| Formula | Space group | System | Method | Remark | Result |
|---|---|---|---|---|---|
| Sr2IrPt3Ge4 | C222, #21 | La_Sr center, 1-in-6 replacement | vdW-DF2 | - | DOS within ~0.4 eV of EF 0.476 states/eV per atom |
| MnCo4Al5 | P4/mmm | - | DFT (LDA) | - | DOS within ~0.2 eV of EF 0.532 states/eV per atom; spin polarisation of the electronic states near the Fermi level -11.23 %; maximum spin magnetic moment on a single atom 2.373 μB |
| ordered Hf0.5Zr0.5Ni6Sb | I4/mmm, #139 | - | SevenNet-l3i5 (machine-learned potential) | - | average volume per atom 13 Å³ per atom |
| CoPtNi3Al3 | P4mm, #99 | - | DFT-PBEsol | without LO-TO splitting | maximum zone-center phonon frequency (no LO-TO splitting) 382 cm⁻¹ |